BiSnSbTe$_4$ in R3m, No. 160
functional: optB86b-vdW
mean atomic volume: 33 Å3/atom

GaCuSTe in R3m, No. 160, uniaxially strained by +1% along [0001]
functional: PET-MAD-S 1.6 (machine-learned potential)
mean atomic volume: 23 Å3/atom

SnCSi6 in P-42m
functional: PBE
mass per unit volume: 3.270 g/cm3
mean nearest-neighbor separation: 2.175 angstrom
lattice constant a: 5.378 angstrom
cell parameter along the c axis: 5.255 angstrom
average distance from the C site to its 4 nearest neighbors: 2.027 angstrom

ZnSn$_2$CdO$_4$ in P4mm, No. 99, keeping the MgSn$_2$ZnO$_4$ lattice
functional: PBE+D3(BJ)
mean nearest-neighbor separation: 2.139 angstrom
average distance from the Cd site to its 4 nearest neighbors: 2.227 angstrom

B1 lanthanum antimonide, +2% (001) biaxial strain, out-of-plane dimension fixed
functional: PET-OMat-S (machine-learned potential)
lowest optical phonon frequency at Γ (imaginary shown as negative): 90.93 1/cm

α-quartz SiO2 in P3221, -1.5% biaxial strain in the (0001) plane
functional: PBEsol
lowest optical phonon frequency at Γ (imaginary shown as negative): 125.6 1/cm
average ε$_∞$: 2.520
experiment: unstrained SiO2 (α-quartz, P3121): electronic permittivity = 2.4

potassium aurate in Cmcm, No. 63, keeping the KCuO$_2$ lattice
functional: PBEsol
lowest optical phonon frequency at Γ (imaginary shown as negative): -25.29 1/cm
average ε$_∞$: 3.607
zero-frequency electronic refractive index (directional average): 1.899

TaMo2ReS8 in Pmm2, -0.5% biaxial strain in the (010) plane
functional: PET-OMAD-S+D3(BJ) (machine-learned potential)
strain energy E$_s$: 0.824 meV per atom
average in-plane stress (σ$_{xx}$ + σ$_{yy}$)/2 (tensile > 0): -1.550 GPa